r2SCAN run on YNi2Zn (Pmma), +2.4% shear deformation between [100] and [001] finished: mean nearest-neighbour distance = 2.506 Å, shortest Ni nearest-neighbour distance = 2.430 Å, longest Ni bond length in the first coordination shell = 2.932 Å
r2SCAN run on L12 AuCu3, +2.4% shear deformation between [001] and [110] finished: mean nearest-neighbour distance = 2.620 Å, shortest Cu nearest-neighbour distance = 2.620 Å, longest Cu bond length in the first coordination shell = 2.665 Å
r2SCAN run on PtNi2Pb4 (R-3m), constrained to the PtNi2Sn4 lattice finished: mean nearest-neighbour distance = 2.623 Å, avg. 1NN shell distance (Pb site) = 2.863 Å
PBEsol run on TiCo7 (Fm-3m), -2.25% biaxial strain in the (001) plane, other dimensions held finished: mean nearest-neighbour distance = 2.419 Å, shortest Ti nearest-neighbour distance = 2.419 Å, longest Ti bond length in the first coordination shell = 2.447 Å
r2SCAN run on VRhAu (I4mm), constrained to the NbRhAu lattice finished: mean nearest-neighbour distance = 2.662 Å, average distance from the V site to its 14 nearest neighbors = 2.960 Å
PBEsol run on Co5Ni4 (I4/mmm), +2.25% shear deformation between [001] and [110] finished: mean nearest-neighbour distance = 2.415 Å, shortest Ni nearest-neighbour distance = 2.415 Å, longest Ni bond length in the first coordination shell = 2.490 Å
HSE06 run on CrSi2 (chromium disilicide) (Fddd), +3.38% shear deformation between [010] and [100] finished: mean nearest-neighbour distance = 2.437 Å, shortest Cr nearest-neighbour distance = 2.439 Å, longest Cr bond length in the first coordination shell = 2.547 Å
r2SCAN run on Pt2CoRu5Al8 (I4/mmm), +2% biaxial strain in the (100) plane, other dimensions held finished: mean nearest-neighbour distance = 2.566 Å, shortest Al nearest-neighbour distance = 2.527 Å, longest Al bond length in the first coordination shell = 3.315 Å
r2SCAN run on Ir2AgCu3Al2 (R3m), (0001) plane strained biaxially by +2%, remaining dimensions unchanged finished: mean nearest-neighbour distance = 2.525 Å, shortest Ag nearest-neighbour distance = 2.570 Å, longest Ag bond length in the first coordination shell = 2.666 Å
r2SCAN run on TiSeO (P31), constrained to the GeSeO lattice finished: mean nearest-neighbour distance = 1.995 Å, average distance from the Ti site to its 2 nearest neighbors = 1.806 Å
r2SCAN run on Cr6InP (Pm-3), constrained to the Cr6AlP lattice (remark: doubtful) finished: mean nearest-neighbour distance = 2.143 Å, average distance from the In site to its 12 nearest neighbors = 2.564 Å
HSE06 run on α-quartz germanium oxide (P3121), uniaxial ε_[1-100] = +1.5%, ε_⊥ = 0 finished: mean nearest-neighbour distance = 1.737 Å, shortest Ge nearest-neighbour distance = 1.736 Å, longest Ge bond length in the first coordination shell = 1.742 Å